Simulation summary

With r2SCAN, we obtain for the (110) MgZr₄Rh₅ surface [P4/mmm] (t_film = 9.2 Å) a WF of 3.99 eV.

With r2SCAN, we obtain for Rb₂MgCdF₆ [Fm3̄m] a calculated band gap of 6.04 eV.

With HSE06, we obtain for the (100) LaYO₂Te surface [I4mm] (t_film = 8.0 Å) a calculated minimum direct energy gap of 1.815 eV.

With vdW-DF-cx, we obtain for MgPtIn [F-43m] a density of states N(E) averaged over approximately EF ± 0.4 eV of 0.426 states/eV per atom.

Calculations on the (010) surface of Ba2ZnAl2 [Immm] (10.3 Å film) with vdW-DF yield a WF of 2.57 eV.

With HSE06, we obtain for CoC₄N₂H₄Cl₂ [Cmmm] a magnetic moment of 0.23 Bohr magnetons per atom.

Calculations on a neutral Pt vacancy (site 1 of 4) in Pt9CuZn2 [P4/mmm] (48-atom cell) with r2SCAN yield a density of states N(E) averaged over approximately EF ± 0.4 eV of 0.740 states/eV per atom.

With PBEsol, we obtain for Sc(Au)⁰ (8-fold site) in Sc₅RhAu₄ [P4/mmm] (40-atom supercell) a density of states N(E) averaged over approximately EF ± 0.4 eV of 0.847 states/eV per atom.

Calculations on Al(Sb)⁰ in Al₆As₅Sb [Pmm2] (72-atom supercell) with r2SCAN (remark: doubtful: the moment doesn't fit the electron count, so bands are partly filled on this k-mesh) yield a net spin magnetisation per cell of 1 Bohr magnetons and a largest on-site spin moment of 0.180 Bohr magnetons.

Calculations on the (001) indium tantalate surface [C2/m] (t_film = 19.9 Å) with PBEsol yield a calculated minimum direct energy gap of 2.822 eV.

Calculations on Cd(Zn) (site 1 of 3) in SrZn₁₁ [I4₁/amd] (1 out of 22) with N12 (remark: doubtful: it includes the strain energy of another functional's geometry) yield a substitution energy of -0.01 eV.

With MACE-MPA-0 (machine-learned potential), we obtain for As(Al)⁰ (4-fold site) in In₃AlN₂As₂ [Pm] (vs. pure elements, 32 atoms/cell) a defect formation enthalpy ΔHf of 2.60 eV.

With r2SCAN-L, we obtain for a neutral Se vacancy (site 2 of 2) in Y8Pt3PSe4 [R-3m] (32-atom cell) a density of states N(E) averaged over approximately EF ± 0.4 eV of 0.699 states/eV per atom.

Calculations on Mn₄Co₂SiGe [P4̄m2] with vdW-DF2 yield a density of states N(E) averaged over approximately EF ± 0.4 eV of 0.775 states/eV per atom, a spin polarisation in the vicinity of the Fermi level of 65.59 % and a largest on-site spin moment of 2.670 Bohr magnetons.

Calculations on CuAg₃Hf₂P₄ [Cm] with PBEsol yield a calculated band gap of 0.00 eV.

With PBEsol, we obtain for ScWO₄ [Cmmm] (remark: without LO-TO splitting) a top zone-centre optical mode of 817 cm⁻¹.